With r²SCAN, we obtain for the (110) facet of Ti5Mn7Sn4 (P-43m, #215) a surface energy of 1.39 J/m².
Calculations on MgVO2 (P2_1/c, #14) with r²SCAN yield a shear modulus of 99 GPa and a Young's modulus of 247 GPa.